Relaxed structures from a DFT study of S on C's site at the Lomer edge dislocation in C (Fd-3m)

They can include metastable forms and reference structures, such as a clean host or a free molecule. Learned potentials proposed many of the starting structures, and made any amorphous part.

The defect in the dipole's cell (C559S, charge -1, net moment 1 μB), relaxed in r2SCAN:
560
Lattice="12.608 -12.6352 -1.2587 12.6073 12.6352 1.2585 0 0 10.0687" pbc="T T T"
C 12.622 -11.268 0.002
C 13.989 -10.377 0
C 11.483 -10.329 0.006
C 12.909 -7.665 0
C 15.447 -7.683 -0.002
C 7.974 -7.577 0.001
C 10.435 -7.636 0.001
C 11.683 -6.761 0
C 14.187 -6.768 -0.001
C 16.751 -6.772 -0.004
C 9.221 -6.747 0.001
C 5.484 -4.236 0.001
C 7.96 -4.236 0.001
C 10.39 -4.136 0.001
C 12.849 -4.071 0.001
C 15.389 -4.03 0.001
C 18.008 -3.949 -0.011
C 20.652 -3.949 -0.012
C 6.722 -3.437 0
C 4.316 -3.308 0
C 9.128 -3.308 0
C 11.543 -3.192 0
C 14.035 -3.145 0
C 16.6 -3.073 -0.003
C 22.059 -3.073 -0.003
C 5.924 -0.849 0
C 7.519 -0.849 0
C 1.004 -0.468 0.001
C 3.506 -0.544 0
C 9.937 -0.544 0
C 12.44 -0.468 0.001
C 14.953 -0.413 0.004
C 23.706 -0.413 0.004
C 17.489 -0.283 0.006
C 21.17 -0.283 0.006
C 19.329 -3.001 0.051
C 12.48 -12.157 1.26
C 14.071 -9.481 1.258
C 11.568 -9.44 1.261
C 12.871 -8.561 1.26
C 15.415 -8.596 1.257
C 10.401 -8.506 1.26
C 6.722 -5.907 1.26
C 9.22 -5.9 1.26
C 11.681 -5.878 1.259
C 14.184 -5.862 1.258
C 16.747 -5.844 1.254
C 19.33 -5.833 1.252
C 5.471 -5.072 1.259
C 7.973 -5.072 1.259
C 10.429 -5.007 1.259
C 12.898 -4.968 1.259
C 15.433 -4.943 1.257
C 18.026 -4.89 1.251
C 6.722 -2.627 1.259
C 4.381 -2.441 1.259
C 9.063 -2.441 1.259
C 11.454 -2.298 1.259
C 13.955 -2.25 1.26
C 16.547 -2.178 1.259
C 22.112 -2.178 1.259
C 19.329 -2.071 1.271
C 5.638 -1.677 1.259
C 7.806 -1.677 1.259
C 3.323 -1.433 1.259
C 10.121 -1.433 1.259
C 12.587 -1.358 1.26
C 15.109 -1.302 1.261
C 23.551 -1.302 1.261
C 17.716 -1.177 1.256
C 20.943 -1.177 1.256
C 5.173 1.192 1.258
C 8.271 1.192 1.258
C 2.544 1.314 1.258
C 10.9 1.314 1.258
C 13.43 1.367 1.26
C 15.894 1.446 1.266
C 22.765 1.446 1.265
C 18.239 1.661 1.257
C 20.42 1.661 1.257
C 6.722 2.079 1.257
C 3.981 2.189 1.257
C 9.463 2.189 1.258
C 12.063 2.258 1.259
C 14.569 2.306 1.264
C 16.977 2.432 1.261
C 21.682 2.432 1.261
C 19.329 2.609 1.257
C 5.427 4.915 1.255
C 8.016 4.915 1.255
C 10.605 4.953 1.256
C 13.142 4.97 1.259
C 15.616 4.999 1.26
C 18.077 5.058 1.26
C 6.722 5.86 1.254
C 9.301 5.863 1.255
C 11.864 5.867 1.258
C 14.368 5.874 1.259
C 16.831 5.888 1.259
C 19.329 5.892 1.26
C 15.661 8.499 1.259
C 10.662 8.605 1.26
C 13.202 8.564 1.26
C 14.508 9.444 1.259
C 12.016 9.49 1.259
C 12.618 -11.27 2.517
C 13.987 -10.377 2.516
C 11.478 -10.334 2.518
C 12.91 -7.665 2.517
C 15.446 -7.684 2.515
C 7.974 -7.578 2.519
C 10.434 -7.636 2.518
C 11.683 -6.761 2.518
C 14.187 -6.769 2.516
C 16.75 -6.775 2.513
C 9.22 -6.748 2.518
C 5.483 -4.236 2.518
C 7.961 -4.236 2.518
C 10.393 -4.136 2.518
C 12.856 -4.071 2.517
C 15.4 -4.031 2.516
C 18.009 -3.962 2.513
C 20.65 -3.962 2.513
C 6.722 -3.437 2.517
C 4.314 -3.308 2.517
C 9.13 -3.307 2.517
C 11.548 -3.192 2.517
C 14.049 -3.147 2.517
C 16.631 -3.083 2.516
C 22.028 -3.084 2.516
C 19.33 -2.985 2.523
C 5.924 -0.849 2.517
C 7.52 -0.849 2.517
C 0.995 -0.47 2.518
C 3.503 -0.545 2.517
C 9.941 -0.545 2.517
C 12.449 -0.47 2.518
C 14.978 -0.42 2.519
C 23.681 -0.42 2.519
C 17.584 -0.313 2.519
C 21.075 -0.313 2.519
C 5.004 0.313 2.516
C 8.439 0.313 2.516
C 2.402 0.428 2.517
C 11.042 0.428 2.517
C 13.572 0.478 2.519
C 16.081 0.553 2.521
C 22.578 0.553 2.521
C 18.524 0.835 2.517
C 20.135 0.836 2.517
C 6.722 3.006 2.515
C 4.046 3.095 2.515
C 9.398 3.095 2.515
C 11.98 3.154 2.517
C 14.484 3.195 2.52
C 16.915 3.298 2.519
C 21.744 3.298 2.519
C 19.329 3.42 2.518
C 5.41 3.979 2.514
C 8.033 3.979 2.514
C 10.637 4.039 2.515
C 13.181 4.075 2.518
C 15.651 4.129 2.519
C 18.089 4.221 2.518
C 20.57 4.221 2.518
C 16.832 6.735 2.518
C 9.304 6.791 2.513
C 11.868 6.774 2.517
C 14.371 6.757 2.518
C 15.622 7.628 2.518
C 8.026 7.745 2.51
C 10.619 7.693 2.516
C 13.153 7.667 2.518
C 14.597 10.338 2.518
C 12.096 10.385 2.518
C 13.465 11.278 2.518
C 12.479 -12.157 3.775
C 14.071 -9.482 3.774
C 11.567 -9.441 3.775
C 12.87 -8.562 3.775
C 15.414 -8.598 3.773
C 10.4 -8.507 3.777
C 6.722 -5.907 3.777
C 9.22 -5.9 3.776
C 11.682 -5.878 3.776
C 14.185 -5.862 3.774
C 16.748 -5.849 3.771
C 19.33 -5.839 3.771
C 5.471 -5.072 3.776
C 7.973 -5.072 3.776
C 10.43 -5.007 3.776
C 12.9 -4.968 3.775
C 15.436 -4.944 3.773
C 18.027 -4.898 3.77
C 6.722 -2.627 3.776
C 4.38 -2.44 3.776
C 9.064 -2.44 3.776
C 11.458 -2.298 3.776
C 13.964 -2.252 3.776
C 16.566 -2.183 3.776
C 22.093 -2.183 3.776
C 19.33 -2.075 3.772
C 5.638 -1.677 3.775
C 7.806 -1.677 3.775
C 3.321 -1.434 3.775
C 10.123 -1.434 3.775
C 12.592 -1.358 3.776
C 15.122 -1.305 3.776
C 23.537 -1.305 3.776
C 17.754 -1.188 3.778
C 20.905 -1.188 3.778
C 5.173 1.192 3.774
C 8.271 1.192 3.774
C 2.542 1.314 3.775
C 10.902 1.313 3.775
C 13.434 1.365 3.776
C 15.908 1.435 3.778
C 22.75 1.435 3.778
C 18.242 1.662 3.779
C 20.417 1.662 3.779
C 6.722 2.079 3.774
C 3.98 2.189 3.774
C 9.464 2.189 3.774
C 12.064 2.258 3.775
C 14.573 2.302 3.777
C 16.98 2.431 3.778
C 21.678 2.431 3.778
C 19.329 2.611 3.778
C 5.427 4.914 3.772
C 8.017 4.914 3.772
C 10.605 4.951 3.773
C 13.142 4.97 3.776
C 15.617 4.999 3.777
C 18.078 5.057 3.777
C 6.722 5.859 3.771
C 9.302 5.86 3.772
C 11.865 5.866 3.775
C 14.368 5.874 3.776
C 16.831 5.887 3.777
C 19.329 5.892 3.777
C 15.659 8.499 3.776
C 10.651 8.604 3.775
C 13.195 8.564 3.776
C 14.503 9.444 3.776
C 12.002 9.489 3.776
C 12.621 -11.269 5.033
C 13.988 -10.377 5.033
C 11.482 -10.331 5.032
C 12.909 -7.666 5.033
C 15.445 -7.686 5.031
C 7.974 -7.578 5.036
C 10.435 -7.637 5.035
C 11.683 -6.762 5.034
C 14.186 -6.77 5.032
C 16.747 -6.78 5.029
C 9.221 -6.748 5.035
C 5.483 -4.236 5.034
C 7.961 -4.236 5.034
C 10.393 -4.136 5.034
C 12.856 -4.071 5.033
C 15.4 -4.032 5.032
C 18.007 -3.969 5.026
C 20.652 -3.969 5.026
C 6.722 -3.437 5.034
C 4.314 -3.307 5.034
C 9.13 -3.308 5.034
C 11.549 -3.192 5.034
C 14.049 -3.147 5.033
C 16.632 -3.086 5.032
C 22.028 -3.086 5.032
C 19.33 -2.994 5.015
C 5.924 -0.849 5.034
C 7.52 -0.849 5.034
C 0.994 -0.47 5.034
C 3.503 -0.545 5.034
C 9.941 -0.545 5.033
C 12.45 -0.47 5.034
C 14.979 -0.421 5.034
C 23.68 -0.421 5.034
C 17.588 -0.317 5.041
C 21.071 -0.318 5.041
C 5.004 0.313 5.033
C 8.439 0.313 5.033
C 2.401 0.428 5.033
C 11.042 0.428 5.033
C 13.572 0.478 5.033
C 16.083 0.55 5.036
C 22.576 0.55 5.036
C 18.525 0.833 5.041
C 20.134 0.833 5.041
C 6.722 3.005 5.032
C 4.045 3.094 5.032
C 9.398 3.094 5.032
C 11.981 3.153 5.033
C 14.485 3.194 5.034
C 16.915 3.297 5.037
C 21.743 3.297 5.037
C 19.329 3.419 5.039
C 5.41 3.978 5.031
C 8.033 3.978 5.031
C 10.638 4.037 5.032
C 13.182 4.074 5.033
C 15.651 4.128 5.035
C 18.089 4.221 5.037
C 20.569 4.221 5.037
C 16.831 6.735 5.035
C 9.304 6.786 5.03
C 11.867 6.773 5.033
C 14.37 6.757 5.034
C 15.621 7.629 5.034
C 8.024 7.737 5.028
C 10.615 7.691 5.032
C 13.151 7.667 5.034
C 14.593 10.337 5.034
C 12.087 10.383 5.034
C 13.459 11.277 5.034
C 12.486 -12.157 6.291
C 14.071 -9.482 6.292
C 11.567 -9.441 6.293
C 12.87 -8.562 6.292
C 15.415 -8.597 6.291
C 10.401 -8.506 6.294
C 6.722 -5.907 6.293
C 9.22 -5.9 6.293
C 11.681 -5.879 6.292
C 14.183 -5.862 6.29
C 16.745 -5.852 6.285
C 19.33 -5.843 6.286
C 5.471 -5.072 6.293
C 7.973 -5.072 6.293
C 10.429 -5.007 6.292
C 12.898 -4.969 6.291
C 15.433 -4.945 6.289
C 18.018 -4.906 6.283
C 6.722 -2.627 6.293
C 4.381 -2.441 6.292
C 9.063 -2.441 6.292
C 11.455 -2.298 6.292
C 13.956 -2.251 6.291
C 16.549 -2.181 6.293
C 22.11 -2.181 6.293
C 19.331 -2.11 6.277
C 5.638 -1.677 6.292
C 7.806 -1.677 6.292
C 3.323 -1.434 6.292
C 10.121 -1.433 6.292
C 12.587 -1.358 6.292
C 15.109 -1.304 6.291
C 23.55 -1.304 6.291
C 17.722 -1.187 6.306
C 20.937 -1.188 6.306
C 5.173 1.192 6.291
C 8.271 1.192 6.292
C 2.543 1.314 6.292
C 10.901 1.314 6.292
C 13.43 1.366 6.292
C 15.897 1.443 6.292
C 22.762 1.443 6.291
C 18.239 1.657 6.301
C 20.419 1.657 6.301
C 6.722 2.079 6.291
C 3.98 2.188 6.291
C 9.463 2.188 6.291
C 12.063 2.258 6.292
C 14.57 2.304 6.29
C 16.978 2.43 6.296
C 21.681 2.43 6.296
C 19.329 2.607 6.3
C 5.426 4.911 6.289
C 8.017 4.911 6.289
C 10.606 4.949 6.289
C 13.142 4.969 6.292
C 15.617 4.999 6.293
C 18.077 5.058 6.294
C 6.722 5.854 6.288
C 9.304 5.855 6.288
C 11.865 5.865 6.291
C 14.368 5.874 6.292
C 16.831 5.888 6.293
C 19.329 5.892 6.294
C 15.659 8.499 6.292
C 10.651 8.603 6.29
C 13.195 8.564 6.292
C 14.503 9.444 6.292
C 12.002 9.488 6.292
C 19.33 -3.093 7.438
C 15.446 -7.684 7.55
C 16.75 -6.775 7.548
C 12.85 -4.072 7.549
C 15.392 -4.031 7.547
C 18.017 -3.97 7.536
C 20.643 -3.97 7.536
C 14.036 -3.146 7.55
C 22.055 -3.075 7.55
C 14.955 -0.415 7.549
C 23.704 -0.415 7.549
C 13.565 0.478 7.55
C 16.061 0.563 7.542
C 22.597 0.563 7.542
C 6.722 3.005 7.549
C 4.046 3.094 7.55
C 9.398 3.094 7.55
C 5.41 3.978 7.549
C 8.033 3.978 7.549
C 10.637 4.038 7.55
C 9.307 6.783 7.544
C 11.868 6.773 7.549
C 8.033 7.729 7.542
C 10.619 7.69 7.548
C 13.153 7.666 7.55
C 12.096 10.385 7.55
C 12.622 -11.269 7.552
C 13.989 -10.377 7.551
C 11.482 -10.332 7.552
C 12.909 -7.665 7.551
C 7.975 -7.577 7.553
C 10.435 -7.636 7.552
C 11.684 -6.761 7.551
C 14.187 -6.769 7.55
C 9.221 -6.747 7.552
C 5.484 -4.236 7.551
C 7.96 -4.236 7.551
C 10.39 -4.136 7.551
C 6.722 -3.437 7.551
C 4.316 -3.308 7.551
C 9.128 -3.308 7.551
C 11.543 -3.192 7.551
C 16.604 -3.075 7.55
C 5.924 -0.849 7.551
C 7.519 -0.849 7.551
C 1.004 -0.468 7.55
C 3.506 -0.544 7.551
C 9.938 -0.544 7.551
C 12.441 -0.468 7.55
C 17.499 -0.293 7.558
C 21.16 -0.293 7.558
C 5.005 0.313 7.55
C 8.439 0.313 7.55
C 2.404 0.428 7.55
C 11.039 0.428 7.55
C 18.512 0.822 7.564
C 20.147 0.822 7.564
C 11.98 3.153 7.551
C 14.484 3.194 7.551
C 16.914 3.297 7.553
C 21.745 3.297 7.553
C 19.329 3.42 7.555
C 13.181 4.074 7.551
C 15.65 4.129 7.552
C 18.089 4.221 7.553
C 20.57 4.221 7.553
C 16.832 6.735 7.552
C 14.371 6.757 7.551
C 15.622 7.628 7.551
C 14.597 10.338 7.55
C 13.464 11.277 7.55
C 12.487 -12.157 8.812
C 14.071 -9.482 8.81
C 11.568 -9.44 8.812
C 12.87 -8.561 8.81
C 15.415 -8.596 8.809
C 10.401 -8.506 8.811
C 6.722 -5.907 8.811
C 9.22 -5.9 8.811
C 11.681 -5.878 8.81
C 14.184 -5.861 8.809
C 16.75 -5.842 8.806
C 19.33 -5.833 8.806
C 5.471 -5.072 8.81
C 7.973 -5.072 8.81
C 10.429 -5.007 8.81
C 12.898 -4.967 8.809
C 15.434 -4.94 8.808
C 18.034 -4.889 8.802
C 6.722 -2.628 8.81
C 4.384 -2.441 8.81
C 9.06 -2.441 8.81
C 11.444 -2.297 8.81
C 13.919 -2.247 8.81
C 16.44 -2.162 8.811
C 22.219 -2.162 8.811
C 5.639 -1.677 8.81
C 7.805 -1.677 8.81
S 19.328 -1.627 8.84
C 3.328 -1.434 8.81
C 10.116 -1.434 8.81
C 12.571 -1.359 8.81
C 15.059 -1.312 8.81
C 23.6 -1.312 8.81
C 17.478 -1.14 8.825
C 21.181 -1.14 8.824
C 5.174 1.192 8.809
C 8.27 1.192 8.809
C 2.544 1.314 8.809
C 10.9 1.314 8.809
C 13.429 1.366 8.81
C 15.896 1.444 8.813
C 22.763 1.444 8.813
C 18.24 1.661 8.814
C 20.419 1.661 8.814
C 6.722 2.079 8.808
C 3.981 2.189 8.809
C 9.463 2.189 8.809
C 12.063 2.258 8.81
C 14.57 2.303 8.811
C 16.977 2.431 8.812
C 21.682 2.431 8.812
C 19.329 2.61 8.812
C 5.427 4.913 8.807
C 8.016 4.913 8.807
C 10.605 4.952 8.808
C 13.142 4.97 8.81
C 15.616 4.999 8.811
C 18.077 5.058 8.811
C 6.722 5.856 8.806
C 9.301 5.86 8.806
C 11.865 5.866 8.809
C 14.368 5.874 8.81
C 16.83 5.888 8.811
C 19.329 5.892 8.811
C 15.661 8.499 8.809
C 10.66 8.604 8.805
C 13.201 8.563 8.808
C 14.508 9.444 8.809
C 12.016 9.49 8.808
C 5.005 0.313 10.068
C 8.439 0.313 10.068
C 2.405 0.428 10.069
C 11.039 0.428 10.069
C 13.565 0.478 10.071
C 16.058 0.568 10.086
C 22.601 0.568 10.086
C 18.509 0.827 10.065
C 20.149 0.827 10.065
C 6.722 3.006 10.067
C 4.046 3.095 10.067
C 9.398 3.095 10.067
C 11.98 3.154 10.068
C 14.484 3.195 10.07
C 16.914 3.298 10.07
C 21.745 3.298 10.07
C 19.329 3.421 10.069
C 5.41 3.979 10.066
C 8.033 3.979 10.066
C 10.636 4.039 10.067
C 13.181 4.074 10.069
C 15.65 4.129 10.07
C 18.089 4.222 10.07
C 20.57 4.222 10.07
C 16.832 6.735 10.069
C 9.302 6.794 10.065
C 11.867 6.775 10.067
C 14.371 6.757 10.069
C 15.622 7.629 10.069
C 8.018 7.746 10.061
C 10.618 7.695 10.066
C 13.153 7.668 10.068
C 14.607 10.338 10.068
C 12.132 10.388 10.068
C 13.48 11.276 10.068
